First-principles data

Within r2SCAN+rVV10, LaOBr/MoSTe bilayer is found to have a binding energy E_b of 12.9 meV/Å^2, a vertical distance between the layers of 3.70 Å and an interfacial dipole of -0.0684 eV.